Simulation summary

the third transition state in the aqueous cleavage of the Y-O bond of YCl2(H2O)-OY(OH)2(H2O) (a cluster model of Y2O3) by HF, 3 further explicit waters, etchant at 1 mol/L, a path on which the metal first binds the new group; at this point: Y-O breaks by B3LYP-D4/C-PCM -> r(Y–O_leaving) 3.295 Å, imaginary-mode frequency νi (magnitude) 80 cm-1
the first intermediate in the aqueous cleavage of the Y-O bond of Y(OH)2(H2O)-OSi(OH)3 (a cluster model of a silicate of Y) by H3PO4, 3 further explicit waters, etchant at 1 mol/L, a path on which the metal first binds the new group; at this point: with the bond whole and a new group other than water on the metal by B3LYP-D4/C-PCM -> r(Y–O_leaving) 2.164 Å
solute Y(OH)₂(H₂O)-OSi(OH)₃ in liquid H2O, before any attack on the bond shown by the dash by B3LYP-D4/C-PCM -> r(Y–O_leaving) 2.156 Å
gaseous YOF, name: fluorooxoyttrium by ωB97X-D3(BJ) -> d(Y–O) 1.809 Å, d(Y–F) 2.045 Å, angle F-Y-O 118 deg
transition state 1 in the aqueous-phase Y–O scission of the Y₂O₃ model cluster Y(OH)₂(H₂O)-OY(OH)₂(H₂O) by HCl, 3 further explicit waters, etchant at 1 mol/L, its parts already together, a path on which the metal first binds the new group; at this point: Y-Cl forms by B3LYP-D4/C-PCM -> r(Y–O_leaving) 2.287 Å, imaginary-mode frequency νi (magnitude) 57 cm-1, incipient Y–Cl bond length 3.339 Å, ∠(forming bond, bond to LG) 76 deg